gas-phase dissociation AuMe(N2) → AuMe + N2
functional: CCSD(T)//ωB97X-D3(BJ)
remark: not checked against measurements
D_0: 0.56 eV

SiO$_{2}$ over Si$_{3}$N$_{4}$ (model #2), N dangling bond (backed by two Si) (charge +1; 5.3 Å into the amorphous Si3N4 from the interface; nearest its centre are N at 0.0 Å, N at 1.5 Å and Si at 1.7 Å) in a stack
functional: PBEsol on HSE06 geometries
remark: atoms' shifts narrowly missed their lab check; one small model of the interface
initial-state N 1s binding-energy shift caused by the defect (one atom 2.8 Å from the defect's centre, the 4th highest in value of 4 sorts there): 0.31 eV
defect-induced chemical shift of the nitrogen 1s binding energy (initial state, one atom, 3rd highest value among 4 environments at 2.8 Å from the defect centre): 0.56 eV
initial-state N 1s core-level shift (CLS) in binding energy due to the defect for a single atom at 2.8 Å from its centre (2nd highest in value of 4 inequivalent sites there): 0.97 eV
defect-induced N 1s core-level binding energy shift (initial-state approximation, single atom at 2.8 Å from the defect centre, highest-valued of 4 groups there): 1.25 eV
defect-induced Si 2p core-level binding-energy shift without final-state effects, for an individual atom 2.9 Å from the defect centre: 1.07 eV
defect-induced N 1s core-level binding-energy shift without final-state effects, for an individual atom 2.9 Å from the defect centre: 1.00 eV

silicon-I, Ga on a lattice site next to C in an interstitial position, most stable geometry for each charge state
functional: HSE06 hybrid DFT
lowest eigenvalue of the elastic dipole tensor in charge state 0 (positive for lattice expansion): -4.1 eV
intermediate eigenvalue of the elastic dipole tensor in charge state 0 (positive for lattice expansion): 8.9 eV
elastic dipole tensor, max. principal value (q = 0, > 0 for expansion): 15.4 eV

polar dissociation of an isolated POBr molecule to PO⁺ and Br⁻ by electron impact
functional: ωB97M-V//ωB97X-D3(BJ)
remark: not checked against measurements
0 K thermochemical threshold energy: 8.12 eV

the reaction MoF2* → MoF* + F* on Mo(110) precovered with 8.0 N per nm², 1.12 nm² cell
functional: harmonic transition-state theory on rev-vdW-DF2
remark: this method missed its lab check on clean surfaces' barriers; the surface itself rearranges; only an estimate, as no saddle converged
decadic logarithm of the forward rate coefficient in s⁻¹ at 200 °C: 10.0
decadic logarithm of the forward rate coefficient in s⁻¹ at 300 °C: 10.5
decadic logarithm of the forward rate coefficient in s⁻¹ at 400 °C: 10.8
300 °C reverse rate constant per site at unit coverages, log10(k/s⁻¹): 11.5

gas-phase electron-impact dissociative ionization e + MoCl$_{4}$I → MoCl$_{3}$I⁺ + Cl + 2e
functional: CCSD(T)//ωB97X-D3(BJ)
remark: not checked against measurements; some of this molecule's thresholds have a large triples correction
0 K thermochemical threshold energy: 10.35 eV

an extra Ru atom in organosilicate glass (SiCOH) with one methyl group to three Si, charge -1, mean over cells' lowest sites
functional: r2SCAN meta-GGA
remark: the glass is a bond-switching model
Bader charge of Ru: -0.16 e
total magnetisation: 1 μ_B

wz-AlN with a cation-site Gd concentration of 33.3%, (0001) film, -3% biaxial strain, one Al$_{32}$Gd$_{16}$N$_{48}$ SQS, single-domain
functional: DFT-LDA
remark: not checked against measurements
piezoelectric stress coefficient e$_{33}$: 1.13 C m⁻²
piezoelectric stress coefficient e$_{31}$: -0.91 C m⁻²
piezoelectric stress coefficient e$_{15}$: -0.84 C m⁻²
thin-film piezoelectric stress constant e31,f (clamped): -1.44 C m⁻²

gaseous SiH3⁺, singlet, cation of: silyl radical
functional: ωB97X-D3(BJ)
Si–H distance (center to ligand): 1.467 Å
θ(H–Si–H): 120 °

surface reaction CH$_{2}$C(CH)C(CH$_{2}$)O(ads) + O(ads) → CH$_{2}$C(C)C(CH$_{2}$)O(ads) + OH(ads) on Ru(10$\bar{1}$1)
functional: RPBE//rev-vdW-DF2
remark: not checked against measurements
energy change of the surface reaction, each species adsorbed on its own: 0.28 eV

gaseous ZnEt(CF3)⁺, doublet, cation of: ethyl(trifluoromethyl)zinc
functional: ωB97X-D3(BJ)
Hirshfeld charge on Zn: 0.67 e
Hirshfeld charge on the ethyl group: 0.35 e
q$_{Hirshfeld}$(CF3): -0.02 e
Hirshfeld ρ$_{s}$(Zn): 0.08
Hirshfeld spin on the Et ligand: 0.66
Hirshfeld spin population of the trifluoromethyl group: 0.25

gaseous TiS, name: titanium monosulfide
functional: ωB97M-V//ωB97X-D3(BJ)
remark: the singlet is spin-contaminated, so the true gap is probably about twice this
relative electronic energy of the singlet (triplet = 0): 0.30 eV

amorphous mixed oxide of indium, gallium and zinc in the atomic proportions 1:1:4, O atom (bonded to 1 In and 3 Zn; 3.14 Å from the defect) at interstitial H (charge -1; as H on metal; nearest metals In at 1.8 Å, In at 2.0 Å, Zn at 3.0 Å, Zn at 3.0 Å and Zn at 3.2 Å)
functional: r2SCAN meta-GGA
remark: such values missed their lab check; a learned potential made the glass; usually not the lowest form at this charge; includes a lasting rearrangement of the glass
nuclear quadrupole coupling constant C_Q of ¹⁷O: 1.82 MHz
EFG asymmetry parameter η: 0.41

Cl-covered Si$_{0.5}$Ge$_{0.5}$(100) surface (2×1, 1 Cl on each dimer atom), etch step (*Ge)(*Si)(*SiCl)GeCl + Cl2(g) → (*Si)(*SiCl)GeCl2 + *GeCl (Cl2 breaking the Ge-Ge back bond), at the Ge that starts bonded to Cl at 2.16, Si at 2.40, Si at 2.47 and Ge at 2.44 Å, whose 2.44 Å bond breaks, 1.22 nm² cell
functional: transition-state theory on rev-vdW-DF2//r²SCAN+rVV10
remark: r2SCAN+rVV10 missed its lab check on barriers; a lower path may exist; one random arrangement of the alloy
log₁₀ of the barrier-crossing rate (s⁻¹ per free site) from the gas phase at 25 °C and 1 Torr: -9.9
log₁₀ of the barrier-crossing rate (s⁻¹ per free site) from the gas phase at 250 °C and 1 Torr: -4.9
log₁₀ of the barrier-crossing rate (s⁻¹ per free site) from the gas phase at 600 °C and 1 Torr: -2.0
log10 of the rate constant in s⁻¹ for reaction from the adsorbed state at 25 °C: -3.1
log10 of the rate constant in s⁻¹ for reaction from the adsorbed state at 250 °C: 2.9

gaseous Rh(EtCp)(C2H4)2⁻, doublet, anion of: (ethylcyclopentadienyl)bis(ethylene)rhodium
functional: ωB97X-D3(BJ)
remark: the ion is at best metastable
minimum center–ligand bond length r(Rh–C): 2.079 Å
maximum centre-to-ligand Rh–C distance: 2.686 Å
C2H4-Rh-C2H4 angle: 101 degrees
smallest C2H4-Rh-EtCp angle: 129 degrees
largest C2H4-Rh-EtCp angle: 130 degrees

gaseous ZrEtCl, name: chloro(ethyl)zirconium
functional: ωB97X-D3(BJ)
remark: a ground state's spin is unsure
Hirshfeld charge on Zr: 0.41 e
Hirshfeld charge on the ethyl group: -0.15 e
Hirshfeld charge on Cl: -0.26 e
Hirshfeld ρ$_{s}$(Zr): 1.83
Hirshfeld spin on the Et ligand: 0.14
Hirshfeld ρ$_{s}$(Cl): 0.04